Computed values

Formula  Symmetry  System  Method  Remark  Result
AlScAg₂Te₄  No. 82  -  r2SCAN and r2SCAN+rVV10  -  max. EO coefficient rij 7.99 pm/V; maximum n³r 171 pm/V; largest n³r divided by the dielectric constant along the field 17.4 pm/V
Ho₂SrS₄  No. 62  -  DFT (r2SCAN)  -  single-axis rms displacement u_rms (Sr, 0 K) 0.044 angstrom; single-axis rms displacement u_rms (Ho, 0 K) 0.034 angstrom; single-axis rms displacement u_rms (S, 0 K) 0.051 angstrom
CoEr₆Br₁₀  No. 2  at a temperature of 300 K  r2SCAN+rVV10  -  50% quantile of the κL-weighted phonon frequency distribution for a 100 nm grain size 27 cm-1; 90% quantile of the κL-weighted phonon frequency distribution for a 100 nm grain size 77 cm-1
GaMn₂Ge  No. 107  -  DFT (r2SCAN)  -  phonon free energy Fph(50 K) 30 meV/atom; phonon free energy Fph(100 K) 27 meV/atom; phonon free energy Fph(200 K) 9 meV/atom; phonon free energy Fph(298 K) -21 meV/atom; phonon free energy Fph(600 K) -153 meV/atom; phonon free energy Fph(1000 K) -389 meV/atom
ordered CuGaSe₀.₅S₁.₅  No. 5  conduction-band electrons  HSE06 + spin-orbit coupling  -  Seebeck coefficient α for a doping density of 1e+18/cm³ at 600 K -365 μV/K; Seebeck coefficient α for a doping density of 1e+19/cm³ at 600 K -180 μV/K; Seebeck coefficient α for a doping density of 1e+20/cm³ at 600 K -57 μV/K
ordered Ba₁.₅Sr₀.₅Ge  No. 72  conduction-band electrons  HSE06 + spin-orbit coupling  -  Seebeck coefficient α for a doping density of 1e+18/cm³ at 300 K -285 μV/K; Seebeck coefficient α for a doping density of 1e+19/cm³ at 300 K -123 μV/K; Seebeck coefficient α for a doping density of 1e+20/cm³ at 300 K -46 μV/K
Os₄NdSb₁₂  No. 204  -  DFT (r2SCAN)  has imaginary modes; without LO-TO splitting  highest-frequency Γ mode without LO–TO splitting 206 cm-1
NbBa₃NaO₆  No. 167  at a temperature of 600 K  DFT (r2SCAN)  -  50% quantile of the κL-weighted phonon frequency distribution for a 100 nm grain size 50 cm-1; 90% quantile of the κL-weighted phonon frequency distribution for a 100 nm grain size 192 cm-1